Simulation summary

melt-quenched amorphous Al0.75Mg0.25Ox by r²SCAN with HSE06's shift (remark: a learned potential made the glass) => calculated Tauc gap 5.24 eV, refractive index at 633 nm 1.657
melt-quenched amorphous Al0.7Ta0.3Ox by r²SCAN with HSE06's shift (remark: a learned potential made the glass) => calculated Tauc gap 4.97 eV, refractive index at 633 nm 1.844
amorphous Al82Zr18 oxynitride with 16% N by r²SCAN with HSE06's shift (remark: a learned potential made the glass) => calculated Tauc gap 4.70 eV, refractive index at 633 nm 1.873
amorphous Ge22Sb22Ga7Te49 by r²SCAN with HSE06's shift (remark: a learned potential made the glass; this method failed a lab check: Tauc gap, between like materials) => calculated Tauc gap 0.568 eV